* clean (100)-oriented TiN surface, reaction [C2H3O2]* + RuCpEt(CO)2 → [C2H3O2]Ru(C5H5)Et(CO)* + CO (RuCpEt(CO)2 = dicarbonyl(cyclopentadienyl)(ethyl)ruthenium) at a full inhibitor layer of acetic acid (bound by AcOH → C2H3O2* + ½ H2; 5.6 per nm²), less one molecule per cell,, surface cell area 1.78 nm², p = 10 Pa: transition-state theory on r2SCAN+rVV10 (remark: not checked against measurements; from a constrained structure, not a true saddle; with estimated vibrations) log10 of the prefactor of the reaction from the adsorbed state in s⁻¹ (250 °C) 12.0, log10 of the rate constant of the reaction from the adsorbed state in s⁻¹ (250 °C) -21.7
* bare W(110), inhibitor layer of butanethiol (bound by BuSH → C4H9S* + ½ H2), 1.48 nm² cell, 0.7 molecules per nm²: r2SCAN+rVV10 mean length of the S-W bonds to the surface 2.42 Å, mean Bader charge of a molecule's largest adsorbed fragment -0.60 e, change in the cell's dipole moment from the uninhibited surface (positive if its positive end points outward) 0.57 e Å
* OH-terminated amorphous HfO₂ (6.7 OH nm⁻²), reaction O-H* + MoCl5 → O-MoCl4* + HCl at a full inhibitor layer of acetylacetone (enol) (bound by Hacac + OH* → C5H7O2* + H2O; 3.3 per nm²), 1.19 nm² supercell: HSE06-D3(BJ)//r2SCAN+rVV10 (remark: not checked against measurements; from a constrained structure, not a true saddle; one patch of a glass that a learned potential made) transition-state energy (relative to the separated reactants) -0.08 eV, shift of the transition-state energy by the inhibitor (inhibited less uninhibited surface, each at its best site) 2.28 eV
* OH-terminated amorphous SiO₂ (4.1 OH nm⁻²), reaction O-H* + RuCpEt(CO)2 → O-Ru(C5H5)(CO)2* + C2H6 (RuCpEt(CO)2 = dicarbonyl(cyclopentadienyl)(ethyl)ruthenium) at a full inhibitor layer of bis(dimethylamino)dimethylsilane (bound by SiMe2(NMe2)2 + H* → SiC4H12N* + C2H7N; 2.1 per nm²), less one molecule per cell,, 1.45 nm² supercell: rev-vdW-DF2//r2SCAN+rVV10 (remark: not checked against measurements; one patch of a glass that a learned potential made; the reference layer relaxed to a lower form; the slab has a lower form) transition-state energy (relative to the separated reactants) 1.22 eV, activation barrier (from the adsorbed state) 1.94 eV, shift of the transition-state energy by the inhibitor (inhibited less uninhibited surface, each at its best site) 1.08 eV, reaction energy (from the separated reactants to the adsorbed products) -0.47 eV, reaction energy (from the separated reactants to the separated products) -0.23 eV
* bare Ru(0001) surface, reaction MoO2(acac)2 → MoO2(acac)* + acac* (MoO2(acac)2 = bis(acetylacetonato)dioxomolybdenum), 1.57 nm² supercell: RPBE//r2SCAN+rVV10 (remark: not checked against measurements) reaction energy (from the separated reactants to the adsorbed products) -0.05 eV
* amorphous MoO3 with 4.1 OH per nm² (a model of molybdenum's native oxide), reaction O-H* + Ru(EtCp)2 → O-Ru(EtCp)* + EtCpH (Ru(EtCp)2 = bis(ethylcyclopentadienyl)ruthenium) at a full inhibitor layer of bis(dimethylamino)dimethylsilane (bound by SiMe2(NMe2)2 + H* → SiC4H12N* + C2H7N; 2.0 per nm²), less one molecule per cell,, 1.46 nm² cell: HSE06-D3(BJ)//r2SCAN+rVV10 (remark: not checked against measurements; one patch of a glass that a learned potential made) reaction energy (from the separated reactants to the adsorbed products) -0.06 eV, reaction energy (from the separated reactants to the separated products) 1.27 eV
* Cu(100) with 0.5 ML Cl in fourfold hollows, c(2×2), reaction Ru(tmm)(CO)3 → Ru(tmm)(CO)2* + CO* (and then CO leaves to the gas; Ru(tmm)(CO)3 = tricarbonyl(trimethylenemethane)ruthenium), 1.01 nm² supercell: optB88-vdW//r2SCAN+rVV10 (remark: not checked against measurements) reaction energy (from the separated reactants to the adsorbed products, with the surface annealed) 0.44 eV, reaction energy (from the separated reactants to the separated products, with the surface annealed) 1.14 eV, desorption energy of the gaseous product 0.70 eV
* clean C54-TiSi₂(001), reaction C5H4N* + H2 → pyridine + H* at a full inhibitor layer of pyridine (bound by pyridine → C5H4N* + H*; 3.8 per nm²), 1.57 nm² supercell: r2SCAN+rVV10 (remark: this method missed its lab check on layers' densities and losses; a higher saddle may lie on the way; other bonds change too; the slab has a lower form) activation barrier (from the adsorbed state) 1.33 eV, transition-state energy (relative to the separated reactants) 1.19 eV